{"compound": "cobalt (Co)", "space_group": "No. 225", "system": "unsupported nanowire of diameter 1 nm with its axis along [100], made, 26 atoms per repeat", "method": "r²SCAN on rescaled PBEsol geometries", "remark": "a lower magnetic state may have been missed", "density of states at the Fermi level [states/(eV atom)]": 0.724}
{"compound": "Ta2Si", "space_group": "I4/mcm", "system": "free-standing 0.39 nm thick (101) film, 6 atomic layers, both faces Ta-terminated and cut 0.34 Å above the next Si layer", "method": "PBEsol on rescaled r²SCAN geometries", "density of states at the Fermi level [states/(eV atom)]": 0.975}
{"compound": "cobalt disilicide (CoSi2)", "space_group": "No. 225", "system": "random substitution of cobalt by rhodium, 12.1 per 100 lattice sites, or 36% of the Co sites", "method": "LDA on PBEsol geometries", "density of states at the Fermi level [states/(eV atom)]": 0.32}
{"compound": "Nb3Al", "space_group": "Pm-3n", "system": "free-standing 0.46 nm thick (100) film, 3 atomic layers, both faces Al/Nb-terminated", "method": "PBEsol on rescaled r²SCAN geometries", "remark": "functionals differ widely on its moments", "density of states at the Fermi level [states/(eV atom)]": 1.36}